DFT results

## CdHg3Te4 (space group No. 160), 2 GPa
Stillinger-Weber (force field) results
remark: without LO-TO splitting
ω_max(Γ): 206 1/cm

## Rh2PdAuNi4Ge4 (space group No. 107)
r²SCAN results
mean atomic volume: 13.4 Å³ per atom

## CsRb3Te2 (space group No. 115)
WC results
elastic tensor component C13: 8.10 GPa
elastic tensor component C33: 20.02 GPa
elastic tensor component C44: 4.66 GPa
νH: 0.313
longitudinal sound speed in the polycrystalline material: 2.353 km/s
aggregate shear-wave velocity VS: 1.229 km/s

## Mg3Al2Se6 (space group No. 146)
HSE06 results
cell length a: 7.175 angstrom
lattice parameter c: 19.70 angstrom
ρ: 3.408 g/cm^3
average nearest-neighbor distance ⟨dNN⟩: 2.431 angstrom
average nearest-neighbor distance around Mg (CN = 4): 2.567 angstrom

## La3Zn2Ge (space group Cmmm)
r²SCAN results
ΔEf: -0.51 eV atom⁻¹

## Hf3Fe2Ni (space group No. 123)
OFR2 results
density of states within about 0.2 eV of the Fermi energy: 0.756 states/eV per atom

## Y2ScInN4 (space group No. 65)
r²SCAN results
CBM effective mass: 0.31 m_e

## Ta4Cr3 (space group P6/mmm), +2.4% uniaxial strain along [0001]
PBEsol results
mean atomic volume: 15.3 Å³ per atom